First-principles data

1. monoclinic AgLa₃O₆ in P2/m: PBEsol theoretical band gap 1.17 eV
2. tetragonal Al₃Cu₄W in P4/mmm: r2SCAN theoretical band gap 0.00 eV
3. KTaO3 in Pm-3m, +1.2% shear strain between [110] and [001]: TASK theoretical band gap 3.16 eV [measured: unstrained KTaO3 (Pm-3m): band gap = 3.4 eV]
4. tetragonal MoTiN in P4/nmm, in the HfMoN lattice: r2SCAN theoretical band gap 0.00 eV